## Ba2HfTiO6 (barium hafnium titanium oxide) (P4mm)
r2SCAN results
density-of-states mass of conduction electrons: 1.1 m_e
conduction band effective density of states N_c at 300 K: 3e+19 cm^-3
CB1–CB2 separation: 0.26 eV
hole effective mass: 1.7 m_e
hole DOS effective mass: 3.3 m_e
N_V (300 K): 1.5e+20 cm^-3

## KNa2YBr6 (potassium sodium yttrium bromide) (R3)
r²SCAN+rVV10 results
electron effective mass in the ab plane: 10 m_e
conduction-band effective mass along c: 11 m_e

## YCuZnP2 (P3m1)
r²SCAN shifted to the HSE06 gap results
n_o(589 nm): 4.95
refractive index at 589 nm for light polarized along c: 5.08

## CuP4Se4I (Cmce)
r²SCAN+rVV10 results
electron effective mass along the a axis: 1.0 m_e
m_e*[010]: 1.7 m_e
conduction-band effective mass along c: 3.0 m_e

## Au6In2Sn intermetallic (C2/m)
HSE06 results
calculated energy gap: 0.00 eV

## Ta5W4Cr intermetallic (P4/mmm)
r2SCAN results
on-site magnetic moment m_Cr: 1.06 μ_B

## C9H4Cl6O4 (P21)
r²SCAN+rVV10 results
B/G: 1.67
v_l: 3.32 km s⁻¹
v_t: 1.91 km s⁻¹
average speed of sound: 2.13 km s⁻¹
T_D: 260 K
minimum lattice thermal conductivity κ_min: 0.67 W m-1 K-1

## GeOF2 (Pnna)
r²SCAN+rVV10 results
G-modulus: 9.3 GPa
E-modulus: 20.8 GPa
Poisson's ratio: 0.12
calculated density: 3.70 g cm⁻³
bulk modulus (K): 8.8 GPa
universal anisotropy index A^U: 0.70

## anti-Th3P4-type La4Sb3
r²SCAN+rVV10 results
density of states at the Fermi level: 1.14 per eV per atom

## BaGaSi (P-6m2)
r2SCAN results
Ba 5p electron count per atom (filled states): 6.0
Ba 5p-band center vs. E_F (occupied states): -13.77 eV
Ga 4s electron count per atom (filled states): 1.1
Ga 4s-band center vs. E_F (occupied states): -7.29 eV
Ga 4p electron count per atom (filled states): 2.7
Ga 4p-band center vs. E_F (occupied states): -3.10 eV

## ScMgCu4In2 intermetallic (P4/mmm)
r2SCAN results
L* value: 82
CIELAB a* (+ red, − green): -1
CIE 1976 b* coordinate: 11
CIELAB chroma C*: 12

## Pb3Cr2(PO4)4 (P21/c)
r²SCAN+U results
Pb 6s electron count per atom (filled states): 1.9
barycentre of the filled part of the Pb 6s band referenced to the valence band edge E_v: -5.37 eV
Pb 6p electron count per atom (filled states): 0.8
barycentre of the filled part of the Pb 6p band referenced to the valence band edge E_v: -3.68 eV
Cr 3d electron count per atom (filled states): 4.0
barycentre of the filled part of the Cr 3d band referenced to the valence band edge E_v: -2.16 eV